Computed values

We ran MACE-MPA-0 (machine-learned potential) on ZrSnHf2Si2O12 (C2, #5) (remark: doubtful: the cell and its end members may not have kept one structure) and found that its mixing energy relative to SnHfSiO6 and ZrHfSiO6 in the P2 structure is -1.291 meV/atom.